Calculated properties

TiSi on top of 6H-SiC(000-1) / r2SCAN meta-GGA / interface energy 1.87 J m⁻²
B0.6Ge0.4O1.7/GaN interface / r2SCAN with hybrid band edges (remark: a learned potential made the glass; this method failed a lab check: barrier for electrons) / electron tunneling barrier 2.789 eV